Calculated properties

amorphous Ti43Ge30Bi27 oxide | r2SCAN with HSE06's shift (remark: a learned potential made the glass) | calculated optical band gap E<sub>g</sub> from the Tauc plot: 3.99 eV | refractive index at a wavelength of 633 nm: 2.184
a-Si-B-Al-O (cation ratio Si:B:Al = 40:36:24) | r2SCAN with HSE06's shift (remark: a learned potential made the glass) | calculated optical band gap E<sub>g</sub> from the Tauc plot: 7.23 eV | refractive index at a wavelength of 633 nm: 1.483